hexagonal BeO (P6₃/m), at 3 GPa | r2SCAN | lowest q = 0 optical phonon frequency ν_opt (minus sign if imaginary) 243.1 cm⁻¹ | isotropic average of the lattice thermal conductivity tensor at 300 K 82.40 W/(m·K) | 300 K lattice thermal conductivity (LTC) transverse to the c axis 54.24 W/(m·K) | κL,c(300 K) 138.7 W/(m·K) | κl,avg (300 K, no isotope scattering) 82.62 W/(m·K) [lab value: BeO (P63mc) at ambient pressure: thermal conductivity 2.1 W/(cm K) (ceramic, 98% BeO); BeO (bromellite, P63mc) at ambient pressure: thermal conductivity 370 W/(m K) (in the basal plane)]
Ti2VSi2 (P4/mbm), +0.5% uniaxial strain along [110] | PBEsol | lowest q = 0 optical phonon frequency ν_opt (minus sign if imaginary) 140.1 cm⁻¹